DFT results

According to r2SCAN, a neutral Cd interstitial in Cd6S5Se in Pmmm (24-atom cell, from the pure elements) has a ΔEf of 2.58 eV.
According to HSE06, a Nb_i× center in ordered Ta0.5Nb0.5P in Pc (32-atom cell, from the pure elements) (remark: doubtful: it includes the strain energy of another functional's geometry) has a ΔEf of 6.79 eV.
At the PET-OMat-S (machine-learned potential) level, a neutral Sn-on-Se antisite (next to 2 Mn, 1 Sn and 1 Zn) in MnZnSnSe4 in Imma (28-atom cell, from the pure elements) shows a ΔEf of 1.29 eV.
At the PET-OMAD-S (machine-learned potential) level, a neutral Zn vacancy in YSc2Zn in P4mm (32-atom cell, from the pure elements) shows a ΔEf of 1.34 eV.
According to r²SCAN+D3(BJ)-ATM, a V_Hg× center in HgZn2S2Te in P3m1 (24-atom cell, from the pure elements) (remark: doubtful) has a ΔEf of 1.85 eV.
At the PBEsol level, a neutral Co vacancy (next to 2 Co, 4 Fe, 4 Mn and 2 Ni) in Mn2Fe3Co2Ni3 in Pm (30-atom cell, from the pure elements) (remark: doubtful) shows a ΔEf of 1.75 eV.
According to r2SCAN, a neutral B antisite on the Zn site in Sc2Rh5ZnB2 in P4/mbm (40-atom cell, from the pure elements) has a ΔEf of 1.35 eV.
According to PBEsol, a V_Y× center (site 1 of 2) in calcium yttrium zirconium phosphide CaY2ZrP4 in P2/m (32-atom cell, from the pure elements) has a ΔEf of 6.59 eV.
According to r²SCAN+rVV10, a v_V× center in vanadium nickel germanide V2Ni9Ge in P4/mmm (48-atom cell, from the pure elements) (remark: doubtful: it includes the strain energy of another functional's geometry) has a ΔEf of 1.43 eV.
According to PBEsol, a neutral Y antisite on the Mn site in YMn2Ge2 in I4/mmm (25-atom cell, from the pure elements) has a ΔEf of 1.64 eV.
At the PET-MAD-S 1.6 (machine-learned potential) level, a V_Ge× center (next to 2 C) in Ge2C in P21 (24-atom cell, Ge-rich) shows a ΔEf of 1.38 eV.
At the PBEsol level, a V_Al× center (site 2 of 3) in intermetallic FeIr4Al3 in P4/mmm (32-atom cell, from the pure elements) shows a ΔEf of 2.58 eV.
According to r2SCAN, a C_i× center in calcium palladium germanide Ca3PdGe3 in Cmcm (28-atom cell, from the pure elements) has a ΔEf of 2.12 eV.
According to SevenNet-l3i5 (machine-learned potential), a neutral V-on-Si antisite in V6AuSi in Pm-3 (32-atom cell, from the pure elements) has a ΔEf of 1.57 eV.
According to rMS-RPBEl, an In_Sc× center in intermetallic ScPd5In2 in I4/mmm (32-atom cell, from the pure elements) (remark: doubtful: it includes the strain energy of another functional's geometry) has a ΔEf of 1.58 eV.
At the SevenNet-0 (machine-learned potential) level, a V_Sb× center (site 3 of 3) in Ga2B4As3Sb3 in P3m1 (36-atom cell, from the pure elements) shows a ΔEf of 1.29 eV.
At the r2SCAN level, an Au_i× center in intermetallic AuAg12In2Sn in P4mm (32-atom cell, from the pure elements) shows a ΔEf of 2.26 eV.
At the PBEsol level, an As_Te× center in La2AsTe in P4/mmm (32-atom cell, from the pure elements) shows a ΔEf of -0.27 eV.
At the r²SCAN+SOC level, a N_i× center in calcium indium silicide Ca5InSi2 in Fmmm (32-atom cell, from the pure elements) (remark: doubtful: it includes the strain energy of another functional's geometry) shows a ΔEf of -1.29 eV.
At the PET-OMat-S (machine-learned potential) level, a V_Zn× center (site 3 of 4) in ordered Hf0.25Ti0.75Zn2 in P3m1 (36-atom cell, from the pure elements) shows a ΔEf of 1.32 eV.
According to LDA, a V_Te× center in ordered ZnSe0.75Te0.25 in Pmm2 (32-atom cell, from the pure elements) has a ΔEf of 1.71 eV.
At the r2SCAN level, a V_Pb× center in Cs2Pb2STe2 in C2/m (28-atom cell, from the pure elements) shows a ΔEf of 1.13 eV.
According to HSE06, a Ge_N× center in antiperovskite Ca3GeN (35-atom cell, from the pure elements) (remark: doubtful: it includes the strain energy of another functional's geometry) has a ΔEf of 3.50 eV.
At the r2SCAN level, a V_Sc× center (next to 3 C) in Sc8C3N in R-3m (24-atom cell, from the pure elements) shows a ΔEf of 4.51 eV.
At the TPSS level, a Li_i× center in lithium arsenide Li3As in P63/mmc (24-atom cell, As-rich) shows a ΔEf of 1.80 eV.
At the MS1 level, a Sn_i× center in lanthanum tin phosphide La8Sn5P in I-4 (28-atom cell, from the pure elements) (remark: doubtful: it includes the strain energy of another functional's geometry) shows a ΔEf of 0.52 eV.
According to HSE06, a V_Y× center (14-fold site) in yttrium oxide YO in R-3m (28-atom cell, Y-rich) (remark: doubtful: it includes the strain energy of another functional's geometry) has a ΔEf of 2.69 eV.
At the rev-vdW-DF2 level, a Hf_Te× center in hafnium niobium telluride Hf2NbTe2 in I4/mmm (25-atom cell, from the pure elements) shows a ΔEf of 2.77 eV.
According to PBEsol, a H_i× center in intermetallic VPt14Ni in P4/mmm (32-atom cell, from the pure elements) (remark: doubtful: this method may have relaxed the cell to another structure than the given one) has a ΔEf of 0.30 eV.
At the SevenNet-0 (machine-learned potential) level, an In_Rh× center in intermetallic Y3Rh3In2 in P63/mcm (32-atom cell, from the pure elements) shows a ΔEf of 1.44 eV.
According to TM, an In_Sn× center in strontium indium tin oxide SrIn2SnO6 in R3 (40-atom cell, from the pure elements) (remark: doubtful: it includes the strain energy of another functional's geometry) has a ΔEf of 2.36 eV.
According to PET-OMat-S (machine-learned potential), a neutral Ge-on-Si antisite (site 2 of 6) in Si8CGe7 in Cm (32-atom cell, from the pure elements) has a ΔEf of 0.04 eV.